CaMgP2Se6 [R3], 2D sheet, 3-layer slab by r2SCAN+rVV10 => electron affinity (EA) 4.04 eV
BiAlO3, (001) film, about 10 Å thick (on the ordered crystal's own axes), with Y for the outermost Bi by DFT-LDA => electron affinity (EA) 3.04 eV
Pb7S3Se4 [C2/m], (110) facet, 8.3 Å thick film by r2SCAN meta-GGA => electron affinity (EA) 3.62 eV
Pb3Sn3SeTe5 [P2/m], (110) facet, 7.7 Å thick film by MS2 => electron affinity (EA) 4.13 eV